crystal & symmetry & case & theory & remark & net spin moment of the cell [μB] \\
\hline
Al$_2$C$_2$Hf$_3$V & P3m1 & Vac$_{Al}$ (q = 0) center (next to 6 Al and 6 Hf), 32 atoms/cell & PBEsol & doubtful & 0.598 \\